Simulation summary

According to PBEsol+DMFT, VRuAgAu in Pmmm has a largest lasting moment of a d shell in the paramagnet of 1.189 μB, a largest instantaneous moment of a d shell of 2.214 μB and a mass enhancement of the quasiparticles of 2.054.

According to DFT-HSE06, Ba3Ti2S7 in I4/mmm (pressure: 1 GPa) (remark: doubtful) has a calculated band gap of 0.6 eV.

According to HSE12, La2Pb2S3OCl2 in Pm has a calculated band gap of 2.5 eV.

According to DFT (LDA), Cu2C in Fm-3m has an elastic constant C44 of 51.97 GPa, a Poisson's ratio (Hill average) of 0.345, a longitudinal speed of sound in a polycrystal of 6.356 km/s, a transverse speed of sound in a polycrystal of 3.089 km/s and an elastic Debye temperature of 484.4 K.

At the DFT-PBEsol level, Au2Ga2SeTe3 in C2 shows a lowest optical phonon at the zone centre (negative if imaginary) of 15.12 cm⁻¹.

According to r²SCAN+rVV10, Fe2Co3Ge in P-3m1 (-2% uniaxial strain along [0001]) has a net moment of 1.8 μB/atom.

At the DFT-r2SCAN level, LuTiNO2 in I2_12_12_1 shows a mean electron mass of 0.77 m_e.

At the evGW0@r²SCAN level, Hg2Mg2S3Se in Pmm2 shows a calculated smallest direct gap of 2.047 eV.

At the PBE0 level, Ga4BAs5 in R3m shows a volume of 21 Å³/atom.

At the DFT-HSE06 level, Pt2Te in P63/mmc shows a volume of 19 Å³/atom.

At the M05-2X level, NaAuBaTeSe in P2 shows a calculated smallest direct gap of 5.376 eV.

According to TM, BaNi3Zn2 in P6/mmm has an energy of formation of -0.1 eV/atom.

According to DFT (LDA), InGa3N3As in P3m1 (remark: doubtful: it includes the strain energy of another functional's geometry) has an energy of formation of -0.4 eV/atom.

According to DFT-HSE06, HfZrNbN2 in R3m has a calculated band gap of 0.0 eV.

At the DFT-PBEsol level, ZrPdIn2 in P4/mmm shows a resistivity times mean free path, ρλ (mean over directions) of 14.68 10⁻¹⁶ Ω m², a resistivity times mean free path, ρλ (in the basal plane) of 14.59 10⁻¹⁶ Ω m², a resistivity times mean free path, ρλ (along c) of 14.86 10⁻¹⁶ Ω m², a Poisson's ratio (Hill average) of 0.325, a longitudinal speed of sound in a polycrystal of 4.432 km/s and a transverse speed of sound in a polycrystal of 2.258 km/s.

According to PBEsol+SOC, VH4O2Cl2 in C2/m (remark: not the ground state) has a net moment of 0.3 μB/atom.